{"compound": "Ta2FeCoNi4", "space_group": "Cmmm, no. 65", "method": "PBEsol+SOC", "net magnetic moment [μB/atom]": 0.3}
{"compound": "VIr3", "space_group": "P63/mmc, no. 194", "method": "HSEsol", "remark": "doubtful", "density of states within about 0.2 eV of the Fermi level [states/eV per atom]": 0.300}
{"compound": "CaMnRhAsP", "space_group": "Imm2, no. 44", "method": "SG4", "volume [Å³/atom]": 16}
{"compound": "Ta2V3Mo", "space_group": "R-3m, no. 166", "method": "HSE06", "volume [Å³/atom]": 15}